Computed values

Cu$_{2}$MgO$_{4}$ [Imma, #74] by r²SCAN -> volume 10.0 Å³/atom
Na$_{4}$SiS$_{4}$ [P$\bar{4}$3m, #215] by r²SCAN+rVV10 -> formation energy -0.97 eV/atom
NaCu$_{2}$TiO$_{4}$ [I$\bar{4}$2m, #121] by r²SCAN -> volume 11.4 Å³/atom
Ca2CdPb [Fm-3m] by GGA-PBE -> net magnetic moment 0.00 μB/atom